Computed values

Compound; System; Theory; Remark; ΔE_seg relative to the lowest-energy bulk site in CoSi2 (negative values favor segregation) [eV]
O interstitial at the 61.9° Σ17 (1 -5 5)/(-7 -1 1) asymmetric GB of CaF2-type CoSi2; site 11 of 77, sorted from most to least stable with an ML potential, 0.99 solute atoms nm⁻²; RPBE; "not checked against measurements; may depend on the cell's size"; -0.46